{"compound": "AgBiMo2O8", "space_group": "I-4", "method": "r2SCAN shifted to the HSE06 gap", "refractive index at long wavelengths": 2.34, "electronic permittivity": 5.46, "refractive index at 589 nm": 2.44, "birefringence at long wavelengths": 0.100, "birefringence at 589 nm": 0.126, "Abbe number": 17}
{"compound": "InPO4·H2O", "space_group": "P-1", "method": "r2SCAN shifted to the HSE06 gap", "refractive index at long wavelengths": 1.65, "electronic permittivity": 2.73, "refractive index at 589 nm": 1.67, "birefringence at long wavelengths": 0.025, "birefringence at 589 nm": 0.025, "Abbe number": 68}
{"compound": "Ca6ZrS8", "space_group": "Fm-3m", "method": "r2SCAN shifted to the HSE06 gap", "refractive index at long wavelengths": 2.21, "electronic permittivity": 4.87, "refractive index at 589 nm": 2.32, "Abbe number": 13, "onset of direct absorption at 1 per μm [eV]": 3.17, "theoretical onset above band gap [eV]": 0.09}
{"compound": "TaHTeSe", "space_group": "R3m", "method": "r2SCAN+rVV10 shifted to the HSE06 gap", "refractive index at long wavelengths": 3.32, "electronic permittivity": 11.0, "refractive index at 589 nm": 3.76, "birefringence at long wavelengths": 0.322, "birefringence at 589 nm": 0.488, "onset of direct absorption at 1 per μm [eV]": 2.44}